DFT results

Within r2SCAN, a neutral Mn interstitial in MnAu4Al2 (I4/mmm) (28-atom cell) is found to have a density of states within about 0.4 eV of the Fermi level of 0.350 states/eV per atom, a spin polarisation near the Fermi level of -5.46 %, a net spin moment of the cell of 4.306 μB and a largest spin moment on one atom of 4.170 μB. Neutral antisite Co on the Si sublattice (Co_Si) (next to 7 Co and 3 Ni) in Co3NiSi2 (#31) (24-atom supercell) was studied in HSE06, where its density of states within about 0.4 eV of the Fermi level equals 0.229 states/eV per atom, its spin polarisation near the Fermi level equals 1.12 %, its net spin moment of the cell equals 18.33 μB and its largest spin moment on one atom equals 2.279 μB. TiPt4S3Se7 (#8) was studied in r²SCAN+D3(BJ), where its density of states within about 0.4 eV of the Fermi level equals 0.137 states/eV per atom. Within r²SCAN+SOC, the neutral Ga vacancy (V_Ga) in Ta2IrGa3 (#194) (36-atom supercell) (remark: doubtful: the average over energy may be far from the value at the Fermi level itself, and can even change the other way) is found to have a density of states within about 0.4 eV of the Fermi level of 0.488 states/eV per atom. Sn3InGe11C3 (#1) (middle impurity pair) was studied in HSE06, where its density of states within about 0.4 eV of the Fermi level equals 0.099 states/eV per atom. Within vdW-DF-cx, Ga substituting for Zn in Sr2Ag3Zn (Fmmm) (1 in 6) is found to have a density of states within about 0.4 eV of the Fermi level of 0.522 states/eV per atom. Substitutional Ge on the C site (Ge_C) in Ni6In2C (#123) (1/4 substitution) was studied in PBEsol, where its density of states within about 0.4 eV of the Fermi level equals 0.722 states/eV per atom. W substituting for Ta in TaNi9Sb2 (P4/mmm) (1 in 4) was studied in r2SCAN, where its density of states within about 0.4 eV of the Fermi level equals 0.692 states/eV per atom. Substitutional P on the Ge site (P_Ge) (site 2 of 5) in Ge7C (#25) (doped with 14.3% phosphorus) was studied in TASK, where its density of states within about 0.4 eV of the Fermi level equals 0.171 states/eV per atom. Within HISS, the neutral Ge vacancy (V_Ge) (site 2 of 5) in Ti4GaGe7 (#5) (48-atom supercell) is found to have a density of states within about 0.4 eV of the Fermi level of 0.296 states/eV per atom. Within r2SCAN, the neutral Au vacancy (V_Au) (4-fold site) in AuTeSe (#13) (24-atom supercell) is found to have a density of states within about 0.4 eV of the Fermi level of 0.419 states/eV per atom. Within rVV10, Zr3TaS8 (#166) is found to have a density of states within about 0.4 eV of the Fermi level of 0.325 states/eV per atom, a shear modulus (Hill average) of 20.24 GPa, a Young's modulus (Hill average) of 52.18 GPa, an elastic constant C11 of 134.7 GPa, an elastic constant C12 of 29.56 GPa and an elastic constant C13 of 14.21 GPa. Within PBEsol, substitutional Cd on the Al site (Cd_Al) in Sr2CaPt7Al2 (#166) (doped with 25% cadmium) is found to have a density of states within about 0.4 eV of the Fermi level of 0.449 states/eV per atom. Within PBEsol, Ta9Pd25Si2 (#5) (long dopant–dopant distance) is found to have a density of states within about 0.4 eV of the Fermi level of 0.507 states/eV per atom and an interaction energy of the pair (negative for attraction) of 0.908 eV. Within r2SCAN, MgYPd5AsP (#99) is found to have a density of states within about 0.4 eV of the Fermi level of 0.271 states/eV per atom, a shear modulus (Hill average) of 44.16 GPa, a Young's modulus (Hill average) of 119.6 GPa, an energy of mixing from MgYPd5P2 and MgYPd5As2 in the P4/mmm structure of 3.745 meV/atom, a Poisson's ratio (Hill average) of 0.355 and a longitudinal speed of sound in a polycrystal of 4.812 km/s. Within HISS, the neutral Cu vacancy (V_Cu) in AuCu2GeTe4 (#121) (32-atom supercell) is found to have a density of states within about 0.4 eV of the Fermi level of 0.438 states/eV per atom. Sn5TeSe5 (#2) was studied in optB88-vdW, where its density of states within about 0.4 eV of the Fermi level equals 0.443 states/eV per atom. Within r²SCAN+SOC, the neutral Ge vacancy (V_Ge) (4-fold site) in La2NbIr4Ge3 (#115) (30-atom supercell) is found to have a density of states within about 0.4 eV of the Fermi level of 0.581 states/eV per atom. Substitutional Zr on the Hf site (Zr_Hf) (site 1 of 2) in Hf2TiN3 (#11) (doped with 25% zirconium) was studied in HSE06, where its density of states within about 0.4 eV of the Fermi level equals 0.290 states/eV per atom. Within r2SCAN, substitutional In on the Pb site (In_Pb) (6-fold site) in Rh3Pb2S2 (#166) (1/8 substitution) (remark: doubtful: the average over energy may be far from the value at the Fermi level itself, and can even change the other way) is found to have a density of states within about 0.4 eV of the Fermi level of 0.447 states/eV per atom. Within HSE06, NbTi5O12 (#12) is found to have a density of states within about 0.4 eV of the Fermi level of 0.371 states/eV per atom. Within HSE06, substitutional Lu on the Y site (Lu_Y) in MgYPt2P2 (#194) (1/6 substitution) is found to have a density of states within about 0.4 eV of the Fermi level of 0.286 states/eV per atom. Substitutional S on the O site (S_O) (next to 2 Ta) in Ba3Ta2TiO9 (#164) (1/27 substitution) was studied in r2SCAN, where its density of states within about 0.4 eV of the Fermi level equals 0.257 states/eV per atom. Within HSE06, LaY3Ru4Pb4Si4 (#8) is found to have a density of states within about 0.4 eV of the Fermi level of 0.300 states/eV per atom and an energy of mixing from LaRuPbSi and YRuPbSi in the P21/m structure of 6.682 meV/atom. Within PBEsol, substitutional Nb on the Zr site (Nb_Zr) in C15 ZrMo2 (#227) (1/8 substitution) is found to have a density of states within about 0.4 eV of the Fermi level of 0.632 states/eV per atom. O substituting for N in La3AlN (R-3m) (1 in 7) was studied in PBEsol, where its density of states within about 0.4 eV of the Fermi level equals 0.585 states/eV per atom. The neutral Cu vacancy (V_Cu) (16-fold site) in LaCu5 (#216) (24-atom supercell) was studied in r2SCAN, where its density of states within about 0.4 eV of the Fermi level equals 0.459 states/eV per atom. Within OFR2, the neutral Sr vacancy (V_Sr) in SrCaIr2Si2 (#99) (24-atom supercell) is found to have a density of states within about 0.4 eV of the Fermi level of 0.479 states/eV per atom. Within r2SCAN, substitutional Mn on the Ni site (Mn_Ni) (site 3 of 4) in Ca3Ni8In (#160) (doped with 12.5% manganese) is found to have a density of states within about 0.4 eV of the Fermi level of 0.647 states/eV per atom, a spin polarisation near the Fermi level of -19.28 %, a net spin moment of the cell of 4.808 μB and a largest spin moment on one atom of 3.659 μB. YW4O12 (#139) was studied in r²SCAN+SOC, where its density of states within about 0.4 eV of the Fermi level equals 0.216 states/eV per atom. Within HSE06+D3(BJ), substitutional As on the Se site (As_Se) (site 2 of 4) in TiMo3Se8 (#187) (1/24 substitution) is found to have a density of states within about 0.4 eV of the Fermi level of 0.175 states/eV per atom. Within r²SCAN+D3(BJ)-ATM+SOC, substitutional Se on the P site (Se_P) in palladium triphosphide (PdP3) (#204) (1/24 substitution) is found to have a density of states within about 0.4 eV of the Fermi level of 0.373 states/eV per atom.